First-principles data

| Formula | Symmetry | Case | Method | Result |
|---|---|---|---|---|
| Bi₂SbAsSe₃Te₃ | - | 2D slab, -1% biaxial strain in its plane | DFT-PBEsol | electron effective mass m* 0.10 m_0 |
| Ga₄TeSe₃ | P3̄m1, No. 164 | P-3m1 order with 0% unlike pairs | PET-OMAD-S+D3(BJ) (machine-learned potential) | formation energy -0.4 eV atom⁻¹ |
| Al₃P₂As | P3m1, No. 156 | -1.5% uniaxial strain along [1-100] | DFT-PBE | mean transverse strain ε_trans 0.370 % |
| Co3Fe | R-3m | - | EAM (force field) | volume 11 Å³/atom |